According to MS1, monoclinic Y4InGa3Se2 [Pm] (remark: doubtful: it includes the strain energy of another functional's geometry) has a mixing energy relative to Y2Ga2Se and Y2In2Se in the R-3m structure of 12.35 meV atom⁻¹.